Simulation summary

Task: estimate the HSE12 result for the (001) surface of tetragonal YNbO4 in I41/a (8.2 Å film).
Answer: CBM depth below vacuum 2.8 eV

Task: estimate the HSE result for a magnesium zirconate(0001) slab in R-3, rhombohedral (9.4 Å film).
Answer: CBM depth below vacuum 0.9 eV

Task: estimate the HSE result for I substituting for S (site 3 of 5) in a sheet of Mo3S5Te (1 in 15) (remark: doubtful).
Answer: CBM depth below vacuum 3.8 eV

Task: estimate the r2SCAN+rVV10 result for a La2CoAlO6(11-20) slab in R-3, rhombohedral (5.4 Å film).
Answer: CBM depth below vacuum 4.8 eV

Q: What does HSE06+D3 give for a free-standing 2D crystal of TiSn3S8 in P2/m, monoclinic (1 layer)?
A: The CBM depth below vacuum is 5.7 eV.

Task: estimate the HISS result for the (100) surface of NiSb2O6 in P42/mnm (7.0 Å film).
Answer: CBM depth below vacuum 5.9 eV

Q: What does HISS give for a HgInPSe(11-20) slab in R3m, rhombohedral (10.5 Å film)?
A: The CBM depth below vacuum is 4.3 eV.

Task: estimate the HSE result for a gallium diiodide(100) slab in C2, monoclinic (12.4 Å film).
Answer: CBM depth below vacuum 3.6 eV

Task: estimate the HSE result for the (100) surface of LuScO3 in Pnma (5.6 Å film).
Answer: CBM depth below vacuum 2.4 eV

Task: estimate the r2SCAN+rVV10 result for a free-standing 2D crystal of MnAs2F12 in P-1, triclinic (2 layers).
Answer: CBM depth below vacuum 5.3 eV

Task: estimate the HSE result for a Li2InSbSe4(100) slab in I-4m2, tetragonal (5.6 Å film) (remark: doubtful: this k-mesh is coarse for a metal).
Answer: CBM depth below vacuum 4.1 eV

Task: estimate the HSE result for a BeCd4Te5(100) slab in Imm2, orthorhombic (6.7 Å film).
Answer: CBM depth below vacuum 3.4 eV

Q: What does r²SCAN give for a Cs3IrF6(010) slab in C2/m, monoclinic (6.4 Å film)?
A: The CBM depth below vacuum is 0.9 eV.

Task: estimate the r²SCAN result for a free-standing 2D crystal of germanium diiodide in R-3m, rhombohedral (3 layers).
Answer: CBM depth below vacuum 3.6 eV

Task: estimate the HSE result for a Cd3ZnSe3Te(010) slab in Cm, monoclinic (6.4 Å film).
Answer: CBM depth below vacuum 3.6 eV

Task: estimate the GGA-PBEsol result for the (110) surface of IrInO4 in I41md (9.3 Å film).
Answer: CBM depth below vacuum 6.2 eV